Computed values

r²SCAN gives a Li substitutional on Al in zinc blende AlP (F-43m) a nearest-neighbor Li-P distance (charge state -1) of 2.37 Å, a Li off-site displacement, q = -1 of 0.05 Å, a nearest-neighbor Li-P distance (charge state -2) of 2.37 Å and a Li off-site displacement, q = -2 of 0.05 Å.